Computed values

r²SCAN+rVV10 predicts that HfO2 with the monoclinic P21/c structure and dual cation substitution by La (3.12%) and V (3.12%) (0 GPa, Hf30LaVO64 quasirandom supercell, single configuration) has an ECN(O) of 3.3 and a mean interatomic distance from O to its bonded neighbors of 2.118 Å.
r²SCAN+rVV10 gives polar orthorhombic (Pca21) HfO2 with Sr on 6.25% of the cation sites and Nb on 12.5% of the cation sites (stress-free, one quasi-random Hf26Nb4Sr2O64 cell) an ECN(O) of 3.2 and a mean interatomic distance from O to its bonded neighbors of 2.119 Å.
r²SCAN+rVV10 gives polar orthorhombic (Pca21) Hf0.25Zr0.75O2 with Al on 12.5% of the cation sites and compensating vacancies on 3.12% of the O sites (stress-free, one quasi-random Zr21Hf7Al4O62 cell) (remark: a more distorted form of the stress-free polar phase is lower) an ECN(O) of 3.1 and a mean interatomic distance from O to its bonded neighbors of 2.088 Å.
r²SCAN+rVV10 predicts that polar orthorhombic (Pca21) HfO2 with Al on 12.5% of the cation sites and Mo on 6.25% of the cation sites (0 GPa, Hf26Al4Mo2O64 quasirandom supercell, single configuration) has an ECN(O) of 3.0 and a mean interatomic distance from O to its bonded neighbors of 2.062 Å.
r²SCAN+rVV10 predicts that Ti-substituted Pca2₁ Hf0.5Zr0.5O2, 12.5% of cation sites ((111) film, biaxial strain ε = +2%, one quasi-random cation arrangement in a Hf14Zr14Ti4O64 cell) has an ECN(O) of 3.2 and a mean interatomic distance from O to its bonded neighbors of 2.110 Å.
r²SCAN+rVV10 gives polar orthorhombic (Pca21) HfO2 with Sc on 3.12% of the cation sites and V on 3.12% of the cation sites (stress-free, one quasi-random Hf30ScVO64 cell) an ECN(O) of 3.3 and a mean interatomic distance from O to its bonded neighbors of 2.113 Å.
r²SCAN+rVV10 predicts that monoclinic (P21/c) Hf0.5Zr0.5O2 with Y on 12.5% of the cation sites and F on 6.25% of the anion sites (stress-free, one quasi-random Hf14Zr14Y4O60F4 cell) has an ECN(O) of 3.4, a mean interatomic distance from O to its bonded neighbors of 2.144 Å, an ECN(F) of 2.9 and a mean interatomic distance from F to its bonded neighbors of 2.211 Å.
r²SCAN+rVV10 gives tetragonal (P42/nmc) ZrO2 with Y on 3.12% of the cation sites, Gd on 3.12% of the cation sites and compensating vacancies on 1.56% of the O sites (stress-free, one quasi-random Zr30YGdO63 cell) an ECN(O) of 3.4 and a mean interatomic distance from O to its bonded neighbors of 2.167 Å.
r²SCAN+rVV10 predicts that layered hexagonal phase of ZnO containing lithium at 8.33% and aluminum at 8.33% of the cation sites, constrained to stay flat (0 GPa, Zn40Li4Al4O48 quasirandom supercell, single configuration) has an ECN(O) of 4.3 and a mean interatomic distance from O to its bonded neighbors of 1.995 Å.
r²SCAN+rVV10 predicts that Zn0.67Mg0.33O in the flat-layer P6_3/mmc-type hexagonal structure (planarity imposed), cation sites 4.17% occupied by Ce and 4.17% vacant for charge neutrality (0 GPa, Zn28Mg16Ce2O48 quasirandom supercell, single configuration) has an ECN(O) of 4.4 and a mean interatomic distance from O to its bonded neighbors of 2.033 Å.
r²SCAN+rVV10 gives tetragonal (P42/nmc) Hf0.5Zr0.5O2 with Al on 6.25% of the cation sites and Cl on 3.12% of the anion sites (stress-free, one quasi-random Hf15Zr15Al2O62Cl2 cell) an ECN(O) of 3.0, a mean interatomic distance from O to its bonded neighbors of 2.102 Å, an ECN(Cl) of 3.4 and a mean interatomic distance from Cl to its bonded neighbors of 2.522 Å.
r²SCAN+rVV10 predicts that layered hexagonal (held flat) Al0.75Sc0.25N with C on 4.17% of the anion sites and O on 4.17% of the anion sites (0 GPa, Al36Sc12C2N44O2 quasirandom supercell, single configuration) has an ECN(O) of 3.3, a mean interatomic distance from O to its bonded neighbors of 1.964 Å, an ECN(C) of 4.8 and a mean interatomic distance from C to its bonded neighbors of 2.046 Å.
r²SCAN+rVV10 predicts that antipolar o-Hf0.5Zr0.5O2 (Pbca) with 12.5% La cation substitution compensated by 3.12% vacancies on the O sublattice (polar-phase (001) in-plane lattice, ε_∥ = +2%, this phase in its lowest-energy epitaxial orientation, single quasirandom Hf14Zr14La4O62 supercell) has an ECN(O) of 3.2 and a mean interatomic distance from O to its bonded neighbors of 2.155 Å.
r²SCAN+rVV10 gives antipolar Pbca-ZrO2 with 6.25% of the host cations replaced by barium and 6.25% by molybdenum (0 GPa, Zr28Ba2Mo2O64 quasirandom supercell, single configuration) an ECN(O) of 3.2 and a mean interatomic distance from O to its bonded neighbors of 2.129 Å.